Calculated properties

Formula & Symmetry & Case & Functional & Surface energy [J/m2] \\
\hline
tetragonal Ac$_2$SrS$_2$H$_4$ (100) surface & I4/mmm, #139 & 6.2 Å film & r2SCAN+SOC & 1.00 \\